{"formula": "Ba₂AgBi", "sg": "Fm-3m", "xc": "r²SCAN+rVV10", "E(VB) − E(VB−1) [eV]": 1.31}
{"formula": "Sr₄GeSe₅", "sg": "I4", "xc": "r²SCAN+rVV10", "E(VB) − E(VB−1) [eV]": 0.20}
{"formula": "Mg₂CdZnS₄", "sg": "I-42m", "xc": "DFT-r2SCAN", "E(VB) − E(VB−1) [eV]": 0.00}
{"formula": "Rb₂MgAt₄", "sg": "I4/mmm", "xc": "r²SCAN+rVV10", "E(VB) − E(VB−1) [eV]": 0.00}
{"formula": "ZrP2O6F2", "sg": "P-3m1", "xc": "r²SCAN+rVV10", "E(VB) − E(VB−1) [eV]": 0.36}
{"formula": "Cs₂PtICl₃", "sg": "Amm2", "xc": "r²SCAN+rVV10", "E(VB) − E(VB−1) [eV]": 0.17}
{"formula": "Ac₃ScRh₂O₉", "sg": "P-3m1", "xc": "DFT-r2SCAN", "E(VB) − E(VB−1) [eV]": 0.00}
{"formula": "C₂₂H₂₈Cl₆O₂Sn₂", "sg": "P-1", "xc": "r²SCAN+rVV10", "E(VB) − E(VB−1) [eV]": 0.62}
{"formula": "C₃₄H₂₂S₄", "sg": "C2/m", "xc": "r²SCAN+rVV10", "E(VB) − E(VB−1) [eV]": 0.58}
{"formula": "YbMgCdP₂", "sg": "P3m1", "xc": "DFT-r2SCAN", "E(VB) − E(VB−1) [eV]": 0.00}
{"formula": "C26H16N6", "sg": "P-1", "xc": "r²SCAN+rVV10", "E(VB) − E(VB−1) [eV]": 0.15}
{"formula": "LiCdGaF₆", "sg": "P-31c", "xc": "DFT-r2SCAN", "E(VB) − E(VB−1) [eV]": 0.00}